Computed values

The (001) face of BiLuO4 (P2/c) (10.8 Å thick) was studied in HISS, where its electron affinity equals 6.02 eV.

Within HSE03, the (10-10) face of AlHf2Ni4Zn (P-3m1) (10.5 Å thick) (remark: doubtful: it includes the strain energy of another functional's geometry) is found to have a surface energy of 2.42 J/m².

Within HSE06, Al substituting for Zn (site 1 of 4) in MgZnSe2 (Cm) (1 in 8) (remark: doubtful) is found to have a substitution energy of 1.36 eV.

The (11-20) face of ordered In0.25Al0.75P0.75Sb0.25 (R3m) (6.1 Å thick) was studied in r2SCAN, where its surface energy equals 0.80 J/m².